{"formula": "TeSe", "sg": "Pmmn", "xc": "r2SCAN+rVV10", "CIELAB lightness L*": 70, "CIELAB red-green coordinate a*": -2, "CIELAB b*": 6, "C*_ab": 6}
{"formula": "Ca2IrGa12 intermetallic", "sg": "P4/mmm, No. 123", "xc": "DFT (r2SCAN)", "CIELAB lightness L*": 82, "CIELAB red-green coordinate a*": -3, "CIELAB b*": -1, "C*_ab": 3}